At the r²SCAN level, Mg7Si2B10 (space group Pmn21) shows a volume of 11.3 Å³/atom.
At the r²SCAN+rVV10 level, TiTeSe2O8 (space group C2/c, monoclinic) shows a volume of 14.0 Å³/atom.
According to r²SCAN, Sm3O7P (space group P2_1/c, monoclinic) has a volume of 15.9 Å³/atom.
At the r²SCAN level, Sn2Ru2Fe2TaY (space group P-4m2, tetragonal) shows a volume of 16.7 Å³/atom.
At the r²SCAN level, Li5Cu2Al2 (space group P-3m1) shows a volume of 14.2 Å³/atom.
At the HSE06+D3 level, Bi2MgSrLi5Sb (space group R3m, rhombohedral) shows a volume of 21.1 Å³/atom.
At the r²SCAN level, Cd3Mg2Ba3 (space group P6_3/mcm, hexagonal) shows a volume of 34.9 Å³/atom.
According to r²SCAN+U+rVV10, FeMg2LiO4 (space group Pmn2_1, orthorhombic) has a volume of 11.4 Å³/atom.
At the r²SCAN level, AlCu2Li (space group Fm-3m, cubic) shows a volume of 12.4 Å³/atom.
According to r²SCAN+rVV10, CaBi2O4 (space group P42/mbc) has a volume of 18.9 Å³/atom.
According to PBEsol, YNi4B (space group P6/mmm) has a volume of 12.0 Å³/atom.
According to HSE06, Y3NbO7 (space group C2221) has a volume of 13.2 Å³/atom.
According to r²SCAN, ordered Hf0.5Zr0.5N (space group P4/mmm, tetragonal) has a volume of 11.8 Å³/atom.
At the r²SCAN level, CsHgZnF6 (space group P42/mmc) shows a volume of 16.8 Å³/atom.
At the r²SCAN level, GaBeB3O7 (space group P6_3mc, hexagonal) shows a volume of 8.1 Å³/atom.
At the r²SCAN level, Nb3V3Si2 (space group R32) shows a volume of 14.8 Å³/atom.
At the r²SCAN level, LiBiS2 (space group Fd-3m) shows a volume of 21.6 Å³/atom.
According to r²SCAN, CuTmTe2 (space group P2/m, monoclinic) has a volume of 27.4 Å³/atom.
At the r²SCAN level, Pt4Cu3Ge (space group Im-3m) shows a volume of 13.7 Å³/atom.
At the r²SCAN level, YSn (space group Cmcm) shows a volume of 27.5 Å³/atom.
According to r²SCAN+D4, ZrTe2 (space group R-3m, rhombohedral) has a volume of 32.7 Å³/atom.
According to r²SCAN, BiTiWO6 (space group F-43m) has a volume of 12.9 Å³/atom.
According to r²SCAN+rVV10, AgTmPo2 (space group P-3m1, trigonal) has a volume of 29.8 Å³/atom.
According to r²SCAN, Hf4C3N (space group Pm-3m) has a volume of 12.3 Å³/atom.